Simulation summary

At the rev-vdW-DF2 level, ZnCl2(ads) on Ir(111) shows a d_min(Zn–Ir), adsorbate Zn to surface Ir of 2.57 Å, a d_min(Cl–Ir), adsorbate Cl to surface Ir of 2.51 Å and a d(Zn–Cl) in the adsorbate of 2.30 Å.